{"formula": "(001)-oriented Hf3CaS6 surface", "sg": "C2/m", "xc": "DFT-PBEsol", "surface energy [J m⁻²]": 0.49}
{"formula": "(310)-oriented Ta2Sc2Ca3BaO12 surface", "sg": "Pn-3", "xc": "DFT-r2SCAN", "surface energy [J m⁻²]": 1.53}
{"formula": "(01-15)-oriented HfCs2Ge2O6 surface", "sg": "R-3m", "xc": "r2SCAN+rVV10", "surface energy [J m⁻²]": 1.05}
{"formula": "Ta2Ni3Si", "sg": "P63/mmc", "case": "(11-23) surface", "xc": "DFT-r2SCAN", "surface energy [J m⁻²]": 2.83}